| formula | theory | remark | adatom binding energy relative to the free atom (negative = bound) [eV] |
|---|---|---|---|
| single Mo adatom on Ta(110) with Ni in a quarter of its top layer | r2SCAN+rVV10 | this method missed its lab check on metal adatoms; the slab's magnetism may be an artefact; the added element's arrangement is assumed | -4.970 |
| isolated W adatom on Cu(111) under 1.5% biaxial compressive strain | GGA-PBEsol | the same calculation in r2SCAN+rVV10 missed its lab check on metal adatoms | -3.553 |
| a single Ru adatom on W(110) | RPBE | the same calculation in r2SCAN+rVV10 missed its lab check on metal adatoms | -6.224 |
| single Ru adatom on Mo(110) with Cr in a quarter of its top layer | r2SCAN+rVV10 | this method missed its lab check on metal adatoms; the added element's arrangement is assumed | -6.135 |
| a single W adatom on one layer of pseudomorphic Mo on Ru(0001) | RPBE | the same calculation in r2SCAN+rVV10 missed its lab check on metal adatoms; the added element's arrangement is assumed | -6.153 |
| single W adatom on one pseudomorphic layer of Ru grown on Rh(111) | GGA-PBEsol | the same calculation in r2SCAN+rVV10 missed its lab check on metal adatoms; the added element's arrangement is assumed | -8.047 |
| a single Co adatom on one layer of pseudomorphic Cu on Co(0001) | r2SCAN+rVV10 | this method missed its lab check on metal adatoms; the added element's arrangement is assumed | -3.273 |